Computed values

[r²SCAN ΔSCF on r²SCAN+rVV10 geometries] hydroxylated wz-ZnO(0001) (5.6 μ-OH nm⁻²), surface O atom (bonded to 2 H and Zn; donating 2 H bonds to O; 0.6 Å above the adsorbate-free surface's top heavy atom) beside reacted iPrOH (split into C3H7O (on Zn) and H (on O)), coverage 0.92 × 10¹⁴ cm⁻² (remark: the slab has an unscreened polarization field; other products may be lower): final-state (screening) part of the O 1s shift (relative to the substrate's own line) = 1.62 eV